Simulation summary

Formula & System & Method & Remark & Result \\
\hline
a 4-layer stack of BN in Ab Bc Cb Ac stacking & sites lettered from the bottom, anions in capitals & r2SCAN+rVV10 & - & spacing between the facing atomic planes of layers 1 and 2 (from the bottom) 3.279 Å; spacing between the facing atomic planes of layers 2 and 3 (from the bottom) 3.279 Å; spacing between the facing atomic planes of layers 3 and 4 (from the bottom) 3.279 Å \\
Ru(0001), with a quarter layer of O in hcp hollows (2×2) & etch step *Ru + *OH + HF(g) → *Ru-F + H2O(g) (HF turning OH into H2O; once the site has reacted with 1 HF), 1.01 nm² cell & rev-vdW-DF2//r2SCAN+rVV10 & not checked against measurements & adsorption energy before reaction (negative if bound) -0.17 eV; reaction energy (from the separated reactants to the separated products) 0.36 eV; reaction energy (from the separated reactants to the separated products, at the best site found) 0.24 eV; reaction energy (from the separated reactants to the adsorbed products, before desorption) -1.00 eV \\